- hexagonal SiC (4H, P6₃mc) with 3.0×10²¹ Bi atoms/cm³ occupying 6.25% of the Si positions, periodic array of neutral dopants, site beside 4 C (quasi-cubic), at the undoped r2SCAN lattice, site symmetry 3m, no spin-orbit coupling: r²SCAN (remark: not checked against measurements; another form is close in energy, and other methods may prefer it; its carriers are neither clearly free nor bound) mean energy of the Bi s level in the conduction band (above the valence band edge) 2.98 eV, bottom of the Bi s level in the conduction band (above the valence band edge) 1.75 eV, top of the Bi s level in the conduction band (above the valence band edge) 3.42 eV, filling of the Bi s level in the conduction band 35 %, share on Bi of the Bi s level in the conduction band 33 %
- 3C-SiC (F-43m) with Bi on 3.12% of the Si sites (1.5×10²¹ cm⁻³), periodic array of neutral dopants, at the undoped r2SCAN lattice, no spin-orbit coupling: HSE06 on r2SCAN geometries (remark: not checked against measurements) mean energy of the Bi s level in the conduction band (above the valence band edge) 4.20 eV, bottom of the Bi s level in the conduction band (above the valence band edge) 4.20 eV, top of the Bi s level in the conduction band (above the valence band edge) 4.20 eV, filling of the Bi s level in the conduction band 0.0 %, share on Bi of the Bi s level in the conduction band 33 %